When Cl2O [Imm2, #44] is calculated with rev-vdW-DF2, the volume per atom is 23.8 Å3/atom.
We ran DFT-r2SCAN on Pb4Hf3TiO12 [Cm] and found that its volume per atom is 14.0 Å3/atom.
When TaNbPo4Te2 [Amm2, #38] is calculated with r2SCAN+rVV10, the volume per atom is 28.7 Å3/atom.
When Cs2Au3 [Immm, #71] is calculated with DFT-r2SCAN, the volume per atom is 31.7 Å3/atom.
We ran DFT-r2SCAN on Li2HfTiIr2GeSi [P-4m2, #115] and found that its volume per atom is 14.1 Å3/atom.
We ran DFT-r2SCAN on Re8CuSi5 [P4/mmm, #123] and found that its volume per atom is 13.2 Å3/atom.
We ran DFT-r2SCAN on Cr2GaB [P6_3/mmc, #194] and found that its volume per atom is 11.5 Å3/atom.
We ran DFT-r2SCAN on NdB2C [R-3m] and found that its volume per atom is 12.3 Å3/atom.
When Nd2Zn5Ge4 [Amm2, #38] is calculated with DFT-r2SCAN, the volume per atom is 19.1 Å3/atom.
We ran DFT-r2SCAN on GaAl2SI5 [P-1, #2] and found that its volume per atom is 48.3 Å3/atom.
When Po2Te3 [C2/m, #12] is calculated with r2SCAN+rVV10, the volume per atom is 34.0 Å3/atom.
We ran DFT-r2SCAN on Na4AgAu [I422, #97] and found that its volume per atom is 25.6 Å3/atom.
When Li3Ti4O8 [P-4m2, #115] is calculated with DFT-PBEsol, the volume per atom is 9.1 Å3/atom.
We ran r2SCAN+U on BaCu14O8 [P3_121, #152] and found that its volume per atom is 14.0 Å3/atom.
We ran DFT-r2SCAN on ScBeSi [P4/nmm, #129] and found that its volume per atom is 14.8 Å3/atom.
When LiMgGa2AlTe4 [P2_1/c, #14] is calculated with r2SCAN+rVV10, the volume per atom is 29.8 Å3/atom.
We ran r2SCAN+U on Ca4Cu5O10 [Cmme, #67] and found that its volume per atom is 12.2 Å3/atom.
When MgBe2P2 [P-3m1, #164] is calculated with DFT-r2SCAN, the volume per atom is 14.3 Å3/atom.
When FeAl2V3O12 [C2/m] is calculated with r2SCAN+U, the volume per atom is 11.0 Å3/atom.
We ran DFT-r2SCAN on PbSnSe4 [P4_122, #91] and found that its volume per atom is 28.6 Å3/atom.
When Ti4Zn2O [C2/m, #12] is calculated with DFT-r2SCAN, the volume per atom is 14.2 Å3/atom.
We ran HSE06+D3 on Bi2SiTe4 [R-3m, #166] and found that its volume per atom is 29.6 Å3/atom.
We ran DFT-r2SCAN on Y11Fe12C18 [I4/mmm, #139] and found that its volume per atom is 12.2 Å3/atom.
We ran r2SCAN+rVV10 on inverse perovskite Ba3SiO and found that its volume per atom is 30.4 Å3/atom.